Within binary-encounter-Bethe (BEB) theory on Hartree-Fock orbitals with an ωB97M-V threshold, gaseous MoH2 (name: molybdenum dihydride) (remark: not checked against measurements; Hartree-Fock's electronic state may differ from DFT's) is found to have a total electron-impact ionization cross section at 10 eV of 0.223 Å², a total electron-impact ionization cross section at 12 eV of 0.786 Å², a total electron-impact ionization cross section at 15 eV of 2.14 Å², a total electron-impact ionization cross section at 20 eV of 3.85 Å², a total electron-impact ionization cross section at 30 eV of 5.67 Å² and a total electron-impact ionization cross section at 50 eV of 6.69 Å².

the aqueous cleavage of the Sn-O bond of Sn(CH3)(OH)2-OSn(OH)2CH3 (a cluster model of a tin-oxo resist) by water (helped by NH3) (3 further explicit waters, etchant at 1 mol/L, hydrolysis) was studied in LC-ωPBE-D3(BJ)/SMD//B3LYP-D4 (remark: this method missed its lab check; includes the metal's uptake of water; the metal may hold too few waters; forms with a further bridge, which can be much lower, were left out), where its Gibbs energy of the reactant complex relative to the separated reactants (25 °C) equals -17.8 kJ/mol and its Gibbs energy of the product complex relative to the separated reactants (25 °C) equals -12.6 kJ/mol.